First-principles data

Crystal; Space group; System; Theory; Remark; Result; experimental value
calcium monosilicide (CaSi); Cmcm; Cl_i defect; r2SCAN meta-GGA; -; "point-defect relaxation volume from a 192-site supercell calculation 28.3 Å3; d_min(defect–Ca) 2.55 Å; Bader charge on the Cl point-defect atom -0.91 e"; -
ferroelectric LN; -; Ce_Li defect; HSE06 hybrid DFT; this charge state isn't settled; "shortest Ce–O bond length, q = +4 2.12 Å; off-center displacement of Ce (charge state +4) 0.45 Å; shortest Ce–O bond length, q = +3 2.14 Å; off-center displacement of Ce (charge state +3) 0.42 Å; shortest Ce–O bond length, q = +2 2.24 Å; off-center displacement of Ce (charge state +2) 0.52 Å"; -
wurtzite ZnO with In on 4.17% of the cation sites and compensating vacancies on 2.08% of the cation sites; -; stress-free, one quasi-random Zn45In2O48 cell, single domain; DFT-LDA; "not checked against measurements; the gap is narrow, which makes responses unsure"; "elastic tensor component C11 200 GPa; elastic tensor component C12 124 GPa; elastic tensor component C13 104 GPa; elastic tensor component C33 175 GPa; elastic tensor component C44 36 GPa"; -
bare Ru(0001); -; "C atom (bonded to H and 2 C, and to 2 Ru of the surface; one of 3 alike) of intact adsorbed Mo(C6H6)2, coverage 0.99 per nm²"; r²SCAN+rVV10; "partly dissociated, with a bond stretched by over 18%; at best metastable, as a reacted form is lower"; "d_C-H 1.13 Å; length of the C–C bond 1.45 Å; smallest r(C–Ru) to a substrate atom 2.18 Å; maximum C–Ru bond distance to the substrate 2.44 Å; vertical offset Δz from the highest non-H atom of the pre-adsorption surface 2.0 Å"; -
Al/Rh-terminated RhAl(110) with adsorbed CH3CCCCH3; -; -; rev-vdW-DF2; -; "net QTAIM charge on the adsorbate -1.20 e; adsorption-induced work function change at a coverage of one adsorbate per 1.01 nm² -0.60 eV; maximum harmonic vibrational wavenumber of the adsorbate 2989 1/cm"; -
a-InGaZnO (In:Ga:Zn = 2:1:1); -; "Ga atom (bonded to 4 O; 3.46 Å from the defect) at interstitial H (charge -1; as H on metal; nearest metals In at 1.8 Å, In at 1.9 Å, Ga at 2.8 Å, In at 3.4 Å and Ga at 3.5 Å)"; r2SCAN meta-GGA; "such values missed their lab check; a learned potential made the glass; usually not the lowest form at this charge"; "⁷¹Ga quadrupolar coupling constant C_Q -21.0 MHz; η (EFG) 0.58"; -
CH2CCH(a) → CH2C(a) + CH(a) on the (110) face of CsCl-prototype RuSi terminated by both Ru and Si; -; -; rev-vdW-DF2; this method missed its lab check; activation energy (E_a) relative to the adsorbed reactant state 0.88 eV; -
beta-silicon nitride; -; nearest-neighbor C_Si–P_Si pair, charge 0, C1 symmetry, local vibrational mode: the 3rd highest of 4, mostly of atoms other than the defect's P and C, in a phonon gap; r2SCAN meta-GGA; -; proportion of the vibrational mode's kinetic energy carried by an N neighbour 1.46 Å away from the C of the defect (lesser share of 2 such neighbours) 0.03; -
amorphous-phase In2O3; -; "O atom (bonded to 3 In; 3.03 Å from the defect) (the lower in coupling of 2 such) at an O vacancy (charge 0; the missing O was bonded to 4 In; nearest metals In at 1.6 Å, In at 1.8 Å, In at 2.2 Å, In at 2.5 Å and In at 3.6 Å)"; r2SCAN meta-GGA; "such values missed their lab check; a learned potential made the glass"; "¹⁷O NMR quadrupolar coupling parameter C_Q 3.51 MHz; η (EFG) 0.10"; -
H2Se/NH-terminated TiN(111), NH filling the next N layer; -; adsorbed without dissociation, 1.08/nm²; r²SCAN+rVV10; "not checked against measurements; an idealized termination"; adsorbate binding energy E_b (more negative = stronger binding) -0.26 eV; -
polar orthorhombic (Pca2_1) ZrO2, Al on 3.12% of cation sites, Sc on 3.12% of cation sites, compensating O vacancies on 1.56% of O sites; -; zero external stress, random alloy modelled by one Zr30AlScO63 SQS; DFT (PBEsol); not checked against measurements; ⟨ε_∞⟩ 5.43; -
nickel (Ni); Fm-3m; -; DFT (PBEsol); -; E_coh per atom 5.46 eV/atom; cohesive energy 4.435 eV per atom